DFT results

With hybrid DFT (HSE06), we obtain for interstitial H near the interface of HfSiO4 on Si(001) (0.1 Å into the Si from interface 2, the lower (001) face of Si against HfSiO4, bonded to 1 O at charge +1, bonded to 1 Si at charge -1) (remark: one site in one model; its rebonding leaves an atom further out short of a bond; this method missed its lab check) a defect level (+1/-1) above E_V of silicon of 0.78 eV, a depth of the (+1/-1) transition level below the Si conduction band edge of 0.35 eV, an ε(+1/-1) − E_VBM, a-HfSiO₄ of 4.11 eV and a thermodynamic transition level (+1/-1), energy below the conduction band minimum of amorphous HfSiO₄ of 1.78 eV. Calculations on N substituting for Si near the interface between SiO₂ and Si(001) (1.5 Å into the Si from interface 2, at a site bonded to 2 O + 2 Si) with hybrid DFT (HSE06) (remark: one site in one model; one charge is only metastable; a nearby site is lower; a lower state of another sort isn't counted; this method missed its lab check) yield a defect level (-2/-3) above E_V of silicon of 1.44 eV, a depth of the (-2/-3) transition level below the Si conduction band edge of -0.32 eV, an ε(-2/-3) − E_VBM, a-SiO₂ of 5.30 eV and a thermodynamic transition level (-2/-3), energy below the conduction band minimum of amorphous SiO₂ of 2.17 eV.